cubic InP in No. 216, $\mathrm{Pt_{i}}$ defect, charge-neutral by PBEsol (remark: from a small supercell, whose images affect the defect strongly) → distance from Pt to P (the 2 nearest P) 2.41 Å, distance from Pt to P (the 3rd nearest P) 2.51 Å, distance from Pt to In (the nearest In) 2.65 Å, distance from Pt to In (the 2nd to 3rd nearest In) 2.72 Å